DFT results

Within rev-vdW-DF2, a heterostructure of monolayer PtSe2 on polar monolayer CuBiP2S6 (√3×√3 supercell stacked on 1×1 with a 30° rotation, lattice mismatch taken up by the polar layer, whose dipole points away from the PtSe2 on its side without Cu) (remark: not checked against measurements) is found to have a top of the PtSe2 valence band referred to the vacuum level under the polar layer of -5.533 eV, a CBO (PtSe2 CBM minus polar-layer CBM) of 0.026 eV and a conduction band minimum of PtSe2 relative to the vacuum level below the polar layer of -4.263 eV.